Q: What does DFT-r2SCAN give for HgZr3 (Pm-3n)?
A: The rigidity modulus is 64 GPa and the Young's modulus of elasticity is 161 GPa.

Q: What does DFT-r2SCAN give for As3CaLa2Pt3 (R-3c)?
A: The rigidity modulus is 40 GPa and the Young's modulus of elasticity is 107 GPa.

Task: estimate the DFT-r2SCAN result for In3Ni (P4/nmm).
Answer: rigidity modulus 22 GPa and Young's modulus of elasticity 59 GPa

Task: estimate the DFT-r2SCAN result for AgCl2S4Sc3 (P1).
Answer: rigidity modulus 13 GPa and Young's modulus of elasticity 34 GPa

Q: What does r2SCAN+rVV10 give for Bi3LiO8 (Cmmm)?
A: The rigidity modulus is 54 GPa and the Young's modulus of elasticity is 141 GPa.

Task: estimate the DFT-r2SCAN result for CaO6Ta2 (Pmc2_1).
Answer: rigidity modulus 81 GPa and Young's modulus of elasticity 202 GPa

Q: What does DFT-r2SCAN give for GdO24Sc15 (R-3)?
A: The rigidity modulus is 84 GPa and the Young's modulus of elasticity is 217 GPa.

Task: estimate the DFT-r2SCAN result for Li2Mo3Se4 (R-3).
Answer: rigidity modulus 35 GPa and Young's modulus of elasticity 88 GPa

Task: estimate the DFT-r2SCAN result for Mn7Pd9 (I4/mmm).
Answer: rigidity modulus 67 GPa and Young's modulus of elasticity 175 GPa

Q: What does DFT-r2SCAN give for FeO4V (P-43m)?
A: The rigidity modulus is 45 GPa and the Young's modulus of elasticity is 125 GPa.

Q: What does DFT-r2SCAN give for Li8MgNi (P4mm)?
A: The rigidity modulus is 9 GPa and the Young's modulus of elasticity is 24 GPa.

Q: What does r2SCAN+rVV10 give for In8P7Sb (F-43m)?
A: The rigidity modulus is 32 GPa and the Young's modulus of elasticity is 82 GPa.

Task: estimate the r2SCAN+rVV10 result for Co4CsGe3 (P4/mmm).
Answer: rigidity modulus 27 GPa and Young's modulus of elasticity 70 GPa

Task: estimate the DFT-r2SCAN result for Cu2Se2SiTe2Zn (C2).
Answer: rigidity modulus 29 GPa and Young's modulus of elasticity 76 GPa

Task: estimate the DFT-r2SCAN result for O24ThY15 (R-3).
Answer: rigidity modulus 64 GPa and Young's modulus of elasticity 169 GPa

Q: What does DFT-r2SCAN give for BaHf6N18Rb2Sc9 (P-31m)?
A: The rigidity modulus is 125 GPa and the Young's modulus of elasticity is 306 GPa.

Task: estimate the DFT-r2SCAN result for TlZr2S4 (P21/m).
Answer: rigidity modulus 21 GPa and Young's modulus of elasticity 53 GPa

Q: What does DFT-PBEsol give for Co4Sc3Sn (R-3m)?
A: The rigidity modulus is 64 GPa and the Young's modulus of elasticity is 168 GPa.

Task: estimate the r2SCAN+rVV10 result for Rb2Sc5MgIr8Ge2 (I4/mmm).
Answer: rigidity modulus 30 GPa and Young's modulus of elasticity 77 GPa

Task: estimate the r2SCAN+rVV10 result for Ga3InTe4 (P3m1).
Answer: rigidity modulus 16 GPa and Young's modulus of elasticity 39 GPa

Q: What does r2SCAN+rVV10 give for monoclinic perovskite BiO3Sc?
A: The rigidity modulus is 64 GPa and the Young's modulus of elasticity is 160 GPa.

Task: estimate the r2SCAN+rVV10 result for HgO7Zn6 (P6_3).
Answer: rigidity modulus 33 GPa and Young's modulus of elasticity 93 GPa

Task: estimate the r2SCAN+rVV10 result for Cu2MgSnTe4 (I-42m).
Answer: rigidity modulus 19 GPa and Young's modulus of elasticity 51 GPa

Task: estimate the DFT-r2SCAN result for Hg3Pb (Cmcm).
Answer: rigidity modulus 4.5 GPa and Young's modulus of elasticity 12.8 GPa

Task: estimate the DFT-r2SCAN result for RbNa2Ba2H5Br2 (I4/mmm).
Answer: rigidity modulus 16 GPa and Young's modulus of elasticity 39 GPa

Task: estimate the r2SCAN+rVV10 result for IrLi3Pt4 (P3m1).
Answer: rigidity modulus 70 GPa and Young's modulus of elasticity 183 GPa

Q: What does r2SCAN+rVV10 give for CsS4Sc3 (R-3m)?
A: The rigidity modulus is 41 GPa and the Young's modulus of elasticity is 104 GPa.

Task: estimate the DFT-r2SCAN result for Cu3LiPt2 (Pmmm).
Answer: rigidity modulus 58 GPa and Young's modulus of elasticity 155 GPa

Q: What does r2SCAN+rVV10 give for Zr(CO3)(OH)2 (P2_1)?
A: The rigidity modulus is 51 GPa and the Young's modulus of elasticity is 131 GPa.

Task: estimate the DFT-r2SCAN result for AlCY2 (P6_3/mmc).
Answer: rigidity modulus 37 GPa and Young's modulus of elasticity 95 GPa

Q: What does DFT-r2SCAN give for LuOI (P4/nmm)?
A: The rigidity modulus is 20 GPa and the Young's modulus of elasticity is 48 GPa.

Q: What does DFT-r2SCAN give for Rh2Ge3O9 (C2/c)?
A: The rigidity modulus is 124 GPa and the Young's modulus of elasticity is 315 GPa.